DFT results

According to r2SCAN+rVV10 on rescaled r2SCAN geometries, an interstitial argon atom in Ru2Al3 (space group No. 139) (under 1 bar of Ar, if no compound forms) (remark: not checked against measurements; the small cell strains the interstitial, raising its energy) has a log10 of the solubility in Ar atoms per host atom (100 °C) of -156.3, a log10 of the solubility in Ar atoms per host atom (400 °C) of -89.9 and a log10 of the solubility in Ar atoms per host atom (800 °C) of -59.1.
At the PBEsol on rescaled r2SCAN geometries level, an interstitial argon atom in titanium monoaluminide (space group No. 123) (under 1 bar of Ar, if no compound forms) (remark: not checked against measurements; run without spin, though r2SCAN would give the crystal moments) shows a log10 of the solubility in Ar atoms per host atom (100 °C) of -111.6, a log10 of the solubility in Ar atoms per host atom (400 °C) of -65.0 and a log10 of the solubility in Ar atoms per host atom (800 °C) of -43.4.